MACE-MPA-0 (machine-learned potential) run on CdZn4S5 (R3m) finished: G_Hill = 26.63 GPa, Hill-averaged Young's modulus = 70.29 GPa, second-order elastic constant C11 = 101.9 GPa, second-order elastic constant C12 = 50.02 GPa, second-order elastic constant C13 = 38.72 GPa, second-order elastic constant C33 = 127.4 GPa
LAK run on (11-20) hexagonal YSeH surface (No. 187), 9.5 Å thick (remark: doubtful: it includes the strain energy of another functional's geometry) finished: γ_surf = 1.08 J m-2
MACE-MPA-0+D3(BJ) (machine-learned potential) run on rhombohedral GaAlO3 (No. 148) finished: V/N = 9.2 A^3/atom
SCAN run on BiSbSe2Te (R3m) finished: harmonic mean of the directional hole effective masses = 0.111 mₑ
PBE+D3 run on rhombohedral InGaSSe (No. 160), two-dimensional crystal, 1-layer-thick film finished: energy of cleavage = 0.29 J m-2
rVV10 run on trigonal WMoSTe3 (No. 156), neutral Te vacancy defect (site 3 of 3), supercell size: 24 atoms (remark: doubtful) finished: cell spin magnetic moment = 0.122 μB, largest local magnetic moment (spin contribution) = 0.028 μB
SevenNet-l3i5 (machine-learned potential) run on cubic CrNi2S4 (No. 227) finished: bulk modulus B = 82 GPa
DFT-PBE run on (11-20) rhombohedral CuGaPCl surface (No. 160), 5.8 Å thick finished: theoretical E_gap = 1.22 eV
RPBE run on BN (F-43m), (110) surface, 6.4 Å film (remark: doubtful: it includes the strain energy of another functional's geometry) finished: γ_surf = 2.51 J m-2
DFT-PBEsol run on orthorhombic ZrTiN (No. 31) finished: N(E) within ~0.2 eV of EF = 0.504 states/eV per atom
revPBE run on Al2NP (P3m1) finished: theoretical E_gap = 0.00 eV
DFT-PBE run on orthorhombic PtNiCuZn (No. 25) finished: V/N = 13.1 A^3/atom
rVV10 run on AlAs, (110)-oriented film, thickness ~8 Å, P replacing the outermost As atoms finished: VBM depth below vacuum = 5.63 eV
DFT-PBEsol run on alpha-quartz SiO2 (No. 154), N dopant on an O site, substituted fraction x = 1/18 finished: cell spin magnetic moment = 1 μB, largest local magnetic moment (spin contribution) = 0.506 μB
WC run on (111) AuCu3-type LaPb3 surface, 8.6 Å thick (remark: doubtful) finished: N(E) within ~0.2 eV of EF = 0.500 states/eV per atom
PET-OMAD-S (machine-learned potential) run on (100) orthorhombic MgCd4SSe4 surface (No. 44), 8.5 Å thick finished: γ_surf = 0.38 J m-2
r²SCAN+D3(BJ)-ATM run on monoclinic HfZrS4 (No. 10), two-dimensional crystal, 1-layer-thick film finished: heat of formation = -1.82 eV per atom
RPBE run on ZrTiSi2 (Pmc21) (remark: doubtful: it includes the strain energy of another functional's geometry) finished: heat of formation = -0.79 eV per atom
DFT-PBEsol run on K4ZnP2 (R-3m), (11-20) surface, 13.9 Å film finished: conduction band minimum below the vacuum level = 2.28 eV
r²SCAN+D3(BJ) run on In3Ga2AlP6 (P3m1), Pb substituting for Ga (site 1 of 2), 1 in 6 (remark: doubtful) finished: cell spin magnetic moment = 0.250 μB, largest local magnetic moment (spin contribution) = 0.025 μB
revPBE run on HfIr3, (111) film, about 9 Å thick, with Ta for the outermost Hf finished: work function φ = 4.61 eV
DFT-PBEsol run on (11-20) rhombohedral Mn2NiAuSb2 surface (No. 160), 8.6 Å thick finished: magnetic moment per atom = 1.48 μB/atom
DFT (LDA) run on TlI (Cmcm), sheet, 1 layer finished: conduction band minimum below the vacuum level = 2.84 eV [measured: TlI (Cmcm): electron affinity = 3 eV]
DFT-r2SCAN run on (0001) hexagonal HfTi3 surface (No. 194), 7.0 Å thick finished: mean nearest-neighbour (NN) spacing = 2.840 Å, film thickness measured between the outermost atomic centers = 4.562 Å, minimum interatomic distance = 2.819 Å
DFT-PBEsol run on delta′-NbN, Ta dopant on a Nb site, Ta doping level: 5.56% finished: N(E) within ~0.4 eV of EF = 0.206 states/eV per atom
DFT-r2SCAN run on (001) orthorhombic Ta2NbGe6 surface (No. 21), 13.6 Å thick finished: work function φ = 4.45 eV
DFT-PBEsol run on Na3LiBr3Cl (R3m) (remark: doubtful: it includes the strain energy of another functional's geometry) finished: ΔH_mix relative to Na3LiBr4 (P-43m) and Na3LiCl4 (P-43m) = 1.727 meV atom⁻¹
DFT-PBEsol run on (110) half-Heusler MnNiAs surface, 10.0 Å thick (remark: doubtful: the average over energy may be far from the value at the Fermi level itself, and can even change the other way) finished: spin polarisation near the Fermi level = 68.66 %
DFT-r2SCAN run on Sc2Nb2AuAg (Cm), (010) surface, 4.5 Å film finished: γ_surf = 1.70 J m-2
PET-OMat-S+D3(BJ) (machine-learned potential) run on monoclinic Bi4SbAs3Se6Te6 (No. 6) finished: G_Hill = 20.57 GPa, Hill-averaged Young's modulus = 52.49 GPa, max. Γ phonon freq. (computed cell) = 210.6 cm-1, ΔH_mix relative to Bi2Sb2Se3Te3 (Cm) and Bi2As2Se3Te3 (Cm) = 2.273 meV atom⁻¹
DFT-PBE run on hexagonal TiSiC2 (No. 186), P dopant on a C site (next to 1 Si and 3 Ti), substituted fraction x = 1/16 finished: lattice parameter along the a axis = 3.252 Å, c-axis lattice parameter = 10.68 Å, mean distance between the dopant and its 4 nearest neighbours = 2.273 Å, change in cell volume per atom = 3.444 %
DFT-PBE run on tetragonal MgAg (No. 123), (001) biaxial strain, ε∥ = +1.5% finished: N(E) within ~0.4 eV of EF = 0.320 states/eV per atom